Computed values

Formula, Space group, Case, Theory, Remark, Result
aluminum nitride, -, "aluminum interstitial, charge 0, Cs symmetry, atom: the defect's Al, with 3 N and 6 Al as neighbours", PBEsol at r2SCAN's lattice, -, "Einstein frequency along the stiffest axis (all other atoms fixed, 72-site supercell, single k-point) 544 cm^-1"
"single tin adatom at the B-type step edge, with its triangular microfacet, on hafnium (0001)", -, -, transition-state theory on PBEsol, "the same calculation in r2SCAN+rVV10 missed its lab check on barriers; the prefactor is assumed, and may be tenfold off", "interlayer mass-transport rate per path, exchange mechanism, downward, at 25 °C 6.6e+09 s⁻¹; interlayer mass-transport rate per path, exchange mechanism, downward, at 100 °C 2.1e+10 s⁻¹; interlayer mass-transport rate per path, exchange mechanism, downward, at 250 °C 7.5e+10 s⁻¹"
NH3-assisted hydrolysis of the Si–Si bond in the silicon cluster model SiH(SiH3)(OH)-SiH3 in aqueous solution, -, "3 added explicit waters, c(etchant) = 1 mol/L, along the associative path", ωB97M-V/SMD//B3LYP-D4, this method missed its lab check, "relative Gibbs energy of the pre-reactive complex (25 °C, separated reactants as zero) 20.1 kJ mol⁻¹; Gibbs free energy difference ΔG at 25 °C of transition state 1 (Si-O formation accompanied by H transfer) with respect to the sum of the isolated reactants 46.4 kJ mol⁻¹; relative free energy ΔG of the adduct IM1 at 25 °C (separated reactants taken as zero) 40.8 kJ mol⁻¹; ΔG_TS2 (Si-Si breaking, T = 25 °C, relative to the free reactants) 51.8 kJ mol⁻¹; ΔG(separated reactants → Int2) at 25 °C, with the bond cleaved and a new substituent on the central atom 32.9 kJ mol⁻¹; G_rel of the 3rd TS (H transfer, T = 25 °C, zero at separated reactants) 38.4 kJ mol⁻¹"
trinickel silicide, Pm-3m, "helium trapped by the nickel vacancy, 8 Ni and 4 Si around the helium atom", r2SCAN+rVV10 on rescaled r2SCAN geometries, not checked against measurements, "ZPE-uncorrected E_bind(He_i–vacancy) with attraction taken as positive 3.03 eV; Eb(He–vacancy) for interstitial He (positive = bound, incl. r²SCAN ZPE) 3.04 eV"
niobium diboride, P6/mmm, "vacancy-mediated lanthanum diffusion, substitutional on the Nb site, paired with V_Nb", DFT (r2SCAN), -, "Bader charge of La in the lowest-energy configuration 1.17 e; magnetic moment of La in the lowest-energy state 0 Bohr magnetons; defect-induced volume change upon relaxation, lowest-energy state 8.8 Å³; d_min(La-B) in the lowest-energy configuration 2.55 Å; d_min(La-Nb) in the lowest-energy configuration 3.14 Å"
bare C54-TiSi2(001), -, "surface Ti atom (bonded to 7 Si, and to C of the adsorbate; level with the adsorbate-free surface's top heavy atom) beside intact adsorbed BMe3, coverage 0.64 per nm²", RPBE ΔSCF on r2SCAN+rVV10 geometries, "its lab check passed, but had no case like this; the thin slab distorts; the surface is metastable, as it has a lower form; a bond of the surface opens", titanium 2p3/2 core-electron binding energy shift (ΔCEBE) from the same level in the substrate 0.56 eV
short-circuited Mo(110)/Pca2_1-ZrO2(001)/Mo(110) heterostructure, -, "8 cation planes thick, bcc Mo strained to fit the film, abrupt single-domain model, polarization counted from cubic fluorite, with 1/2 O removed and 1/2 N added for each outermost cation at its top interface, polarized toward the top interface, planes counted from the interface that the polarization points away from", r2SCAN+rVV10, not checked against measurements, average cation charge from Bader analysis in cation layer 1 2.43 e; average cation charge from Bader analysis in cation layer 2 2.68 e; average cation charge from Bader analysis in cation layer 3 2.68 e; average cation charge from Bader analysis in cation layer 4 2.68 e; average cation charge from Bader analysis in cation layer 5 2.68 e; average cation charge from Bader analysis in cation layer 6 2.68 e
one oxygen atom introduced into the amorphous Ru72B28 structure, -, averaged over the simulated samples, DFT (r2SCAN), "not checked against measurements; a most stable site has a host atom moved to another place, and a lower one may have been missed; an unconverged hop may be higher; leaves out a cell with no converged saddle; a learned potential made the glass", ZPE correction to the diffusion activation energy -0.01 eV
Al(CH3CH(CH2)CH3)2(CH3O) adsorbed on Al-terminated D023-ZrAl3(110), -, -, RPBE//rev-vdW-DF2, "the same calculation in rev-vdW-DF2 missed its lab check; some starts fell apart, so it may be short-lived", "E_ads (negative if bound) -0.64 eV; E_form using solid Al and CH4, H2O and H2 gases as references 6.39 eV"
amorphous In-Ga-Zn-O (In:Ga:Zn = 5:1:6), -, "O atom (bonded to 2 In and 2 Zn; 3.10 Å from the defect) at interstitial H (charge -1; as H on metal; nearest metals Zn at 1.6 Å, In at 2.0 Å, Zn at 2.4 Å, Zn at 2.6 Å and Zn at 3.2 Å)", DFT (r2SCAN), such values missed their lab check; a learned potential made the glass; usually not the lowest form at this charge; includes a lasting rearrangement of the glass, nuclear quadrupole coupling constant C_Q of ¹⁷O 2.15 MHz; ηQ 0.58
MoBr* on the Si-terminated hexagonal MoSi2(10-11) surface, -, -, optB88-vdW//rev-vdW-DF2, the same calculation in rev-vdW-DF2 missed its lab check, "formation energy with Mo(s), HBr(g) and H2(g) as reference states -1.21 eV"
Nb2O5 (amorphous), -, "reaction Nb-O + NH3 → Nb-NH2 + H-O of one molecule with one Nb-O bond, scissile bond of 1.86 Å chosen to give a low-energy product, attacked Nb center 5-fold coordinated by O, departing O 2-fold by Nb with a bond angle of 110°", rev-vdW-DF2 on r2SCAN+rVV10 geometries, "barely checked against measurements; a learned potential made the glass; other bonds change too; probably about 0.2 eV too low, to judge by coupled cluster on molecules; the search is unsure in glasses with a metal; the attacked bond doesn't fully break", reaction barrier measured from the molecule's most stable state beside the bond 1.05 eV
reaction Ni(CH3CH(CH2)CH3)Cl* → Ni(CH3C(CH2)CH3)Cl* + H* on Al-terminated Ni2Al3(10-11), -, -, RPBE//rev-vdW-DF2, this method puts whole depositions too far uphill, reaction energy for separately adsorbed reactants and products -0.13 eV
interstitially incorporated Na in amorphous HfAl2O5, -, "q = +1, mean over supercells", DFT (r2SCAN), a learned potential made the glass, "Na Bader charge, transition-state configuration of migration 0.84 e; transition-state total magnetic moment for migration 0.0 Bohr magnetons; first-neighbor distance of Na at the saddle point for migration 2.12 Å; strain energy of the glass at the transition state of migration 0.44 eV"
HfI4 adsorbed on the clean m-ZrO2(-111) surface, -, "coverage 0.75 × 10¹⁴ cm⁻², molecular state", r2SCAN+rVV10, -, "substrate deformation energy E_def,sub 2.73 eV; adsorbate deformation energy 2.69 eV; interaction energy of the strained adsorbate and surface in the distortion/interaction analysis -9.25 eV; dispersion component of the adsorption energy from the nonlocal correlation functional -0.88 eV; change in zero-point energy upon adsorption 0.02 eV; highest harmonic wavenumber of the adsorbate 190 cm^-1"
rutile SnO2, P42/mnm, "Ga on Sn's site next to Ta on Sn's site, charge +1, spin 1/2, about Cs symmetry, nucleus: Ga with 5 O at 1.94 to 2.16 Å, part of the defect, 2.16 Å from the atom with the most spin", DD-PBE0 on HSE06 geometries, the isotropic part lacks core polarization, "A_iso(⁶⁹Ga) -34.7 MHz; b(⁶⁹Ga) (axial hf term, A∥ = a + 2b) 0.80 MHz"
aqueous [Sc(H3SiO4)2(H2O)4]⁺, -, "octahedral, singlet, ligand bound by 2 O, protonated at O ×6; ligand, in any protonation state: silicate", ωB97M-V/SMD//B3LYP-D4 with no outer waters, -, IAO charge on Sc 1.39 e; average H3SiO4 ligand charge (IAO) -0.57 e; mean IAO fragment charge per aquo ligand 0.19 e; IAO charge on the most positive H 0.443 e
HF-assisted oxidation by H2O2 in water of the Ge-Si bond in a GeH2(OH)-SiH3 cluster representing SiGe, -, "3 more explicit waters, c(etchant) = 1 mol/L, etchant preassembled, oxidation in multiple steps", LC-ωPBE-D3(BJ)/SMD//B3LYP-D4, this method missed its lab check; ωB97M-V's barriers for Ge and SiGe are far above those from measured etch rates, "Δ‡G at 25 °C (greatest increase from the reactants or any preceding local minimum) 119.1 kJ mol⁻¹; log₁₀(k_TST/s⁻¹) per bond (25 °C, [preassociated etchant] = 1 M) -8.1"
Al2O3 film on the As-terminated In0.5Ga0.5As(001) substrate, -, "Ga atom (bonded to 3 As at 2.41 to 2.45 Å; 3.5 Å from the defect's centre; 2.9 Å into the In0.5Ga0.5As from the interface) at an As dangling bond (backed by one As, one Ga and one In) with O in place of the As (charge 0; 1.5 Å into the In0.5Ga0.5As from the interface) in a stack", r2SCAN ΔSCF on HSE06 geometries, atoms' shifts narrowly missed their lab check; one small model of the interface; the alloy is an ordered stand-in, Ga 2p core-level shift (CLS) referenced to the same atom in the defect-free cell 0.27 eV
an N vacancy near the interface of SiO2 on the polar faces of GaN, -, "5.9 Å into the GaN from interface 2, the N face, (000-1), of GaN against SiO2, at a site bonded to 4 Ga", TASK, one site in one model; one charge is only metastable; the same calculation in HSE06 missed its lab check, +2/+1 CTL relative to the GaN VBM -0.05 eV
ordered Hf0.5Zr0.5O2, Pc, "nitrogen at the oxygen position neighboring nitrogen at the oxygen position, chemically ordered alloy, most stable configuration at every charge state", DD-r2SCAN, the supercell may bias an open shell's anisotropy; not checked against measurements, "slope of defect formation energy vs. (001) biaxial tensile strain, charge state +3, Fermi level at VBM -257 meV/%; strain derivative of the defect formation energy under uniaxial tension along [100], charge state +3, Fermi level at the VBM -142 meV/%"
amorphous In-Ga-Zn-O (In:Ga:Zn = 1:3:6), -, "Ga atom (bonded to 4 O at 1.82 to 1.90 Å), defect-free, melt-quenched sample 7", r2SCAN with semicore states, such values missed their lab check; a learned potential made the glass, ⁷¹Ga quadrupolar coupling constant C_Q 19.9 MHz
"gallium zinc oxide (amorphous, 5 Ga per 1 Zn)", -, "Ga atom (with a share of the trapped electrons; neighbours O at 1.85, 1.86 and 1.90 Å; nearest metal Ga at 2.39 Å; 3.2 Å from the defect) at interstitial H (charge -1; as a hydroxyl; nearest metals Ga at 2.5 Å, Ga at 2.5 Å, Ga at 2.5 Å, Zn at 2.6 Å and Ga at 3.2 Å)", LAK on r2SCAN geometries, such values missed their lab check; a learned potential made the glass; metals trap two of the electrons, ⁷¹Ga quadrupolar coupling constant C_Q -23.2 MHz; ηQ 0.69
β-Si3N4(0001) with surface densities of 6.0 nm⁻² for NH2 and 6.0 nm⁻² for NH, -, "band of the bend of NH bonded to two Si (mixed with the antisymmetric Si-N stretch of NH bonded to two Si; one mode per cell) at the reacting site after the step N-H* + Hf(OMe)4 → N-Hf(OMe)3* + MeOH, 1.5 nm² surface cell", DFT (PBEsol), not checked against measurements; the product may have lower forms, IR intensity per cell with the field normal to the surface 20 km/mol